Task: estimate the PBEsol ΔSCF on r²SCAN+rVV10 geometries result for a Si atom (bonded to 3 H and N, and to N of the surface) of intact adsorbed SiH3(NiPr2) on bare cubic TaN(100), distorted (coverage 0.65 per nm²) (remark: its lab check passed, but had no case like this; the thin slab distorts; the surface is metastable, as it has a lower form; the slab is probably too thin, so it may be 0.4 eV off; at best metastable, as a reacted form is lower).
Answer: E_B(Si 2p3/2) (E_F = 0, calibrated to one experimental line) 101.60 eV

Task: estimate the PBEsol ΔSCF on r²SCAN+rVV10 geometries result for a Si atom (bonded to O and 3 C) of intact adsorbed SiMe3(OH) on pristine iridium (111) substrate (adsorbate coverage of 0.98 per nm²) (remark: its lab check passed, but had no case like this).
Answer: E_B(Si 2p3/2) (E_F = 0, calibrated to one experimental line) 100.80 eV

Q: What does HSE06 ΔSCF on r²SCAN+rVV10 geometries give for a surface Si atom (bonded to 5 Si; 2.3 Å below the adsorbate-free surface's top heavy atom) beside reacted AlMe3 (split into C2H6Al (on Si) and CH3 (on Si)) on clean Si(111)-(2×2) adatom–rest-atom surface (adsorbate coverage of 0.65 per nm²) (remark: its lab check passed, but had no case like this; the real surface's full reconstruction is left out; other products may be lower)?
A: The Si 2p3/2 binding energy (referenced to the vacuum level of the adsorbate-free surface, calibrated to one measured line) is 104.07 eV and the XPS chemical shift of Si 2p3/2 from the substrate component is -0.03 eV.

Task: estimate the PBEsol ΔSCF on r²SCAN+rVV10 geometries result for a surface Si atom (bonded to 2 Si and Ge, and to Cl of the adsorbate; 0.7 Å below the adsorbate-free surface's top heavy atom) beside reacted AlMe2Cl (split into CH3AlCl (on Ge and Si) and CH3 (on Si)) on clean Si₀.₅Ge₀.₅(100)-p(2×2) with buckled dimers (adsorbate coverage of 0.82 per nm²) (remark: its lab check passed, but had no case like this; one random arrangement of the alloy; other products may be lower).
Answer: Si 2p3/2 binding energy (referenced to the vacuum level of the adsorbate-free surface, calibrated to one measured line) 104.97 eV and XPS chemical shift of Si 2p3/2 from the substrate component 0.68 eV

Task: estimate the PBEsol ΔSCF on r²SCAN+rVV10 geometries result for a Si atom (in SiH3; bonded to 3 H, and to 3 W of the surface) of the adsorbed product of the step SiH3(NiPr2) → SiH3* + NiPr2* on W(110), with half a layer of O in threefold hollows (2×1) (coverage 0.88 per nm²) (remark: its lab check passed, but had no case like this; the product may have lower forms).
Answer: E_B(Si 2p3/2) (E_F = 0, calibrated to one experimental line) 99.53 eV

Task: estimate the PBEsol ΔSCF on r²SCAN+rVV10 geometries result for a Si atom (bonded to 2 N and 2 C) of intact adsorbed SiMe2(NMe2)2 on pristine copper (100) substrate (adsorbate coverage of 0.99 per nm²) (remark: its lab check passed, but had no case like this; the hole is probably overscreened in this small cell).
Answer: E_B(Si 2p3/2) (E_F = 0, calibrated to one experimental line) 101.83 eV

Q: What does r²SCAN ΔSCF on r²SCAN+rVV10 geometries give for a surface Si atom (bonded to 3 N and H; 0.4 Å below the adsorbate-free surface's top heavy atom) beside intact adsorbed B2H6 on clean β-Si₃N₄(0001) surface (adsorbate coverage of 0.67 per nm²) (remark: its lab check passed, but had no case like this; the surface is metastable, as it has a lower form; at best metastable, as a reacted form is lower)?
A: The Si 2p3/2 binding energy (referenced to the vacuum level of the adsorbate-free surface, calibrated to one measured line) is 107.15 eV, the XPS chemical shift of Si 2p3/2 from the substrate component is 0.34 eV, the initial-state contribution to the Si 2p3/2 core-level shift relative to the substrate peak is 0.40 eV and the Si 2p3/2 final-state shift vs. the substrate line is -0.06 eV.

Q: What does r²SCAN ΔSCF on r²SCAN+rVV10 geometries give for a Si atom (in Cl2Si; bonded to 2 Cl, and to 2 Ge of the surface) of the adsorbed product of the step SiCl3* → SiCl2* + Cl* (earlier: Si2Cl6 dissociates at its bond to SiCl3; SiCl3 = trichlorosilyl) on bare Ge(100) in the p(2×2) buckled-dimer reconstruction (adsorbate coverage of 0.78 per nm²) (remark: its lab check passed, but had no case like this; the product may have lower forms)?
A: The Si 2p3/2 binding energy (referenced to the vacuum level of the adsorbate-free surface, calibrated to one measured line) is 105.91 eV.